First-principles data

ZnGeP2 (Pmn21) was studied in hybrid DFT (HSE06), where its median photon energy hν for optical transitions equals 4.859 eV and its relative energy vs. I-42d ordering equals 72.40 meV per atom.